amorphous ZrF₄, reaction ZrBr3* + F* + HBr(g) → ZrBr4* + HF(g) at a top Zr atom (originally bonded to 6 F), 1.39 nm² surface cell by ωB97M-V//r2SCAN+rVV10 (remark: not checked against measurements; a state may be metastable; one site of one small amorphous model) => reaction energy of the ligand's uptake 0.75 eV